{"formula": "Al3Sc", "sg": "Pm-3m", "case": "unsupported (100) film with a thickness of 0.61 nm, made, 3 atomic layers thick, Al-terminated top and bottom, top side covered with 6 ordered O adatoms per nm²", "xc": "r2SCAN", "density of states at the Fermi level (per atom of the conductor) [states/(eV atom)]": 0.413}
{"formula": "amorphous InGaZnO_x (In/Ga/Zn molar ratio 1/3/6)", "case": "O atom (bonded to 1 Ga and 2 Zn; 3.26 Å from the defect) at interstitial H (charge -1; as a hydroxyl; nearest metals Ga at 2.3 Å, Zn at 2.4 Å, Zn at 2.5 Å, Zn at 2.6 Å and Zn at 2.6 Å)", "xc": "r2SCAN", "remark": "not checked against measurements; a learned potential made the glass; metals trap two of the electrons, and in HSE06 such forms are almost never as stable as charge +1; includes a lasting rearrangement of the glass; without the cell's charged background, about 0.2 eV higher per unit of positive charge; with the core hole its sign may differ", "initial-state O 1s binding-energy shift (relative to its element's mean in the defect-free film) [eV]": -0.33, "initial-state O 1s binding-energy shift (relative to the same atom without the defect) [eV]": -0.33}
{"formula": "fluorinated wurtzite ZnO(0001) (5.6 bridging F/nm²) after adsorption of 0.9 HF/nm²", "case": "A = 1.08 nm² per surface cell", "xc": "r²SCAN+rVV10", "remark": "a rebuilt layer, which a real surface needn't reach; the polar slab has an unscreened field", "mean Bader charge before the modification (surface Zn bonded to 1 F of the added atoms) [e]": 1.34, "mean Bader charge after the modification (surface Zn bonded to 1 F of the added atoms) [e]": 1.41, "mean length of the intact back bonds to F, O before the modification (surface Zn bonded to 1 F of the added atoms) [Å]": 2.039, "mean length of the intact back bonds to F, O after the modification (surface Zn bonded to 1 F of the added atoms) [Å]": 2.054}
{"formula": "electron-induced heterolytic cleavage ZrCl3I → ZrCl2I⁺ + Cl⁻ in the gas phase", "xc": "r²SCAN-D4//ωB97X-D3(BJ)", "remark": "not checked against measurements", "thermochemical threshold energy at 0 K [eV]": 8.97}
{"formula": "reaction of the F⁻ anion with GeCl3–OGeH3 (model compound for GeO2) that cleaves the Ge–O linkage in water", "case": "associative attack at 1 molar etchant, with 3 more water molecules included explicitly", "xc": "ωB97M-V/SMD//B3LYP-D4", "remark": "this method missed its lab check; rough, as its top isn't a saddle", "gas-phase electronic part of the Gibbs energy barrier at 25 °C [kJ/mol]": -15.6, "continuum solvation part of the Gibbs energy barrier at 25 °C [kJ/mol]": -10.6, "zero-point part of the Gibbs energy barrier at 25 °C [kJ/mol]": 10.3, "thermal enthalpy part of the Gibbs energy barrier at 25 °C [kJ/mol]": 0.2, "entropic (-TΔS) part of the Gibbs energy barrier at 25 °C [kJ/mol]": 57.2}
{"formula": "CoSi2", "sg": "Fm-3m", "case": "lithium diffusing by the vacancy mechanism, at a Si lattice site with a paired Si vacancy, rich limits bounded by the pure elements or by spontaneously forming vacancies, no competing compounds included", "xc": "RPBE on r²SCAN geometries", "remark": "the same calculation in r2SCAN missed its lab check; an upper bound; a lower path may be missing; diffusion in real samples may be far faster", "activation energy of diffusion with equilibrium vacancies (Co-rich) [eV]": 2.72, "activation energy of diffusion with equilibrium vacancies (Si-rich) [eV]": 3.34}
{"formula": "α-cristobalite SiO2(101) surface with 4.9 single silanol groups per nm²", "case": "band of the bend of CH bonded to two C (mixed with the motion of the slab's own bonds; the 7th highest in wavenumber of 7 such; one mode per cell) at the reacting site after the step O-H* + SiPh(OMe)3 → O-SiPh(OMe)2* + MeOH, A_cell = 1.6 nm²", "xc": "r²SCAN+rVV10", "remark": "such values missed their lab check in r2SCAN+rVV10; the product may have lower forms; less sure, as it couples to atoms that were held", "harmonic wavenumber [cm-1]": 719}
{"formula": "HCOOH(a) → HCOO(a) + H(a) on the Rh(111) surface with a preadsorbed carbon density of 4.0 atoms/nm²", "case": "lateral cell area: 1.01 nm²", "xc": "harmonic transition-state theory on rev-vdW-DF2", "remark": "this method missed its lab check on clean surfaces' barriers", "log10 of the forward rate constant in s⁻¹ (200 °C)": 7.3, "log10 of the forward rate constant in s⁻¹ (300 °C)": 8.2, "log10 of the forward rate constant in s⁻¹ (400 °C)": 8.9, "log10 of the backward rate constant in s⁻¹ (300 °C, per site at unit coverages)": 6.4}
{"formula": "the aqueous conversion of [MoO2(C2H5O2)(OH)(H2O)] (distorted octahedral, singlet, ligand bound by 1 alcohol O and 1 alcohol OH, protonated at coordinated alcohol O) to [MoO2(C2H6O2)(OH)2] (trigonal bipyramidal, singlet, ligand bound by 1 alcohol OH, protonated at alcohol O and coordinated alcohol O)", "case": "balanced by liquid water; ligand, in any protonation state: ethylene glycol", "xc": "r²SCAN-D4/SMD//B3LYP-D4 with no outer waters", "remark": "not checked against measurements", "standard Gibbs energy change at 25 °C [kJ/mol]": 14.4}
{"formula": "Sr (single atom) / free-standing 1L h-BN with one V_N", "xc": "HSE06+rVV10 on r²SCAN+rVV10 geometries", "remark": "the same calculation in r2SCAN+rVV10 missed its lab check", "binding energy (at its deepest site, against the free atom, positive if bound) [eV]": 1.25, "energy relative to the free atom (at the transition state for passing through) [eV]": 5.03, "energy relative to an adatom on the pristine sheet (at its deepest site) [eV]": -1.02, "energy relative to an adatom on the pristine sheet (at the transition state for passing through) [eV]": 5.27}
{"formula": "Dy-doped wurtzite GaN with Dy on 33.3% of cation sites", "case": "stress-free, Ga32Dy16N48 SQS supercell, one configuration, monodomain", "xc": "HSE06", "remark": "not checked against measurements", "elastic constant C11 [GPa]": 239, "elastic constant C12 [GPa]": 123, "elastic constant C13 [GPa]": 115, "elastic constant C33 [GPa]": 221, "elastic constant C44 [GPa]": 65}
{"formula": "clean (110) surface of RuAl", "case": "Pt atom (bonded to 3 C, and to 2 Al and 2 Ru of the surface) of intact adsorbed Pt(MeCp)Me3, 1.00 nm⁻² coverage", "xc": "PBEsol ΔSCF on r²SCAN+rVV10 geometries", "remark": "its lab check passed, but had no case like this; partly dissociated, with a bond stretched by over 18%; its calibration, in a metal, may not carry over; at best metastable, as a reacted form is lower; less sure for a transition metal in a compound", "core-level Pt 4f7/2 binding energy (from the Fermi level, calibrated to one measured line) [eV]": 71.99}
{"formula": "(2×2)-O_fcc/Ir(111) at θ_O = 0.25", "case": "F atom (in C4F5; bonded to C; F-C 1.30 Å) of reacted hexafluorobutadiene (split into F (on Ir) and C4F5 (on Ir and O)), 0.98 nm⁻² coverage", "xc": "PBEsol ΔSCF on r²SCAN+rVV10 geometries", "remark": "not checked against measurements; other products may be lower", "core-level F 1s binding-energy shift (relative to F bonded to C in gaseous C4F6, 1.31 Å from its heavy neighbour, after adding the adsorbate-free surface's work function) [eV]": -2.35}
{"formula": "Si cluster model Si(SiH3)F2-H undergoing Si-H oxidation by peroxyacetic acid in water", "case": "with 3 extra water molecules treated explicitly, 1 mol L⁻¹ etchant, oxidation via a multistep mechanism", "xc": "PBE0-D3(BJ)/SMD//B3LYP-D4", "remark": "this method missed its lab check; the change with temperature is unreliable", "log10 of the Eyring rate per bond in s⁻¹ (80 °C, 1 mol/L of etchant)": 2.9}
{"formula": "amorphous InGaZnO4 quenched at 3 K/ps", "case": "In atom (bonded to 6 O at 2.09 to 2.31 Å), quenched, defect-free, sample ID 4", "xc": "r²SCAN with semicore states", "remark": "such values missed their lab check, which had only other elements; a learned potential made the glass", "quadrupole coupling C_Q of ¹¹⁵In [MHz]": 131}
{"formula": "bare amorphous Al2O3", "case": "surface Al atom (bonded to 4 O, and to Cl of the adsorbate; 1.0 Å below the adsorbate-free surface's top heavy atom) beside reacted HfCl4 (split into Cl3Hf (on Al and O) and Cl (on Al)), coverage 0.90 per nm²", "xc": "r²SCAN ΔSCF on r²SCAN+rVV10 geometries", "remark": "its lab check passed, but had no case like this; one small patch, and a learned potential made the glass; its calibration, in a metal, may not carry over; other products may be lower", "core-level Al 2p3/2 binding energy (from the vacuum level of the adsorbate-free surface, calibrated to one measured line) [eV]": 80.37}
{"formula": "gaseous In(NH2)2", "case": "name: diamidoindium", "xc": "binary-encounter-Bethe (BEB) theory on Hartree-Fock orbitals with an ωB97M-V threshold", "remark": "not checked against measurements", "total electron-impact ionization cross section at 50 eV [Å²]": 8.78, "total electron-impact ionization cross section at 70 eV [Å²]": 9.36, "total electron-impact ionization cross section at 100 eV [Å²]": 9.22, "total electron-impact ionization cross section at 200 eV [Å²]": 7.58, "total electron-impact ionization cross section at 500 eV [Å²]": 4.65, "total electron-impact ionization cross section at 1000 eV [Å²]": 2.88}
{"formula": "amorphous Si3N4 with 4.3×10¹⁴ cm⁻² NH2 and 4.3×10¹⁴ cm⁻² NH", "case": "reaction [C5H7O2]* + HfCp(OMe)3 → OMe* + [C5H7O2]Hf(C5H5)(OMe)2 (HfCp(OMe)3 = (cyclopentadienyl)trimethoxohafnium) at a full inhibitor layer of acetylacetone (enol) (bound by Hacac + NH2* → C5H7O2* + NH3; 3.4 per nm²), slab cell with a surface area of 1.16 nm²", "xc": "HSE06-D3(BJ)//r²SCAN+rVV10", "remark": "not checked against measurements; from a constrained structure, not a true saddle; its edge-sharing tetrahedra may be unusually reactive; one patch of a glass that a learned potential made; the slab has a lower form", "transition-state energy (relative to the separated reactants) [eV]": 3.79, "activation barrier (from the adsorbed state) [eV]": 4.67}
{"formula": "a free-standing (001) film of 6 cation layers cut from polar orthorhombic (Pca21) ZrO2", "case": "polar axis c, with 2 × (OH⁻ added on the positive face and H⁺ added on the negative face) per 27 Å² cell, faces named by its polarization as cut", "xc": "LDA on r²SCAN+rVV10 geometries", "remark": "not checked against measurements; the film left that phase as it relaxed, and what it became depends on the search; rough, as the bare film leaves this phase", "energy change from the bare film (per pair of charges put on the faces, taking up H2O, negative if favorable) [eV]": -2.851}
{"formula": "zinc-blende GeSi", "sg": "F-43m", "case": "Pb on Si's site, ordered model, neutral", "xc": "r²SCAN + T-matrix and Boltzmann transport", "remark": "this method missed its lab check; the real, disordered material conducts heat much less well", "lattice thermal conductivity at 300 K (1e17 defects/cm³) [W/(m K)]": 124, "lattice thermal conductivity at 300 K (1e18 defects/cm³) [W/(m K)]": 110, "lattice thermal conductivity at 300 K (1e19 defects/cm³) [W/(m K)]": 81.7, "lattice thermal conductivity at 300 K (1e20 defects/cm³) [W/(m K)]": 39.0, "lattice thermal conductivity at 300 K (1e21 defects/cm³) [W/(m K)]": 12.5}
{"formula": "bare Ru(0001)", "case": "Cl atom (bonded to 3 Ru of the surface; one of 2 alike) of the adsorbed product of the step TiCl3* → TiCl2* + Cl* (earlier: TiCl4 dissociates at its bond to Cl), coverage 0.99 per nm²", "xc": "r²SCAN+rVV10", "remark": "the product may have lower forms", "shortest bond length Cl-Ru (to the surface) [Å]": 2.47, "longest bond length Cl-Ru (to the surface) [Å]": 2.49, "height above the adsorbate-free surface's top heavy atom [Å]": 1.9}
{"formula": "amorphous InGaZnO_x (In/Ga/Zn molar ratio 2/2/1)", "case": "Zn atom (bonded to 4 O; 2.82 Å from the defect) at interstitial H (charge -1; as H on metal; nearest metals Ga at 1.6 Å, In at 2.7 Å, Zn at 2.8 Å, In at 3.1 Å and Ga at 3.5 Å)", "xc": "r2SCAN", "remark": "such values missed their lab check; a learned potential made the glass; usually not the lowest form at this charge; includes a lasting rearrangement of the glass", "quadrupole coupling C_Q of ⁶⁷Zn [MHz]": 16.3, "field-gradient asymmetry η": 0.77}
{"formula": "the reaction CH2NH* → CH2* + NH* on N-terminated ε-TaN(10-11)", "xc": "RPBE//rev-vdW-DF2", "remark": "not checked against measurements", "reaction energy (each species adsorbed separately) [eV]": -0.76}
{"formula": "Al2O3 on In3GaZn2O8 (both amorphous)", "case": "O atom (bonded to 1 Al at 1.74 Å, 1 Zn at 2.04 Å and 1 In at 2.12 Å; 2.7 Å from the defect's centre; 0.7 Å into the amorphous In3GaZn2O8 from the interface) at an O vacancy (charge +2; 2.8 Å into the amorphous In3GaZn2O8 from the interface) in a stack", "xc": "HSE06 ΔSCF", "remark": "atoms' shifts narrowly missed their lab check; one small model of the interface; includes a wider rearrangement of the stack; atoms move off their sites", "core-level O 1s binding-energy shift (relative to the mean line inside the amorphous In3GaZn2O8 without the defect) [eV]": 0.22}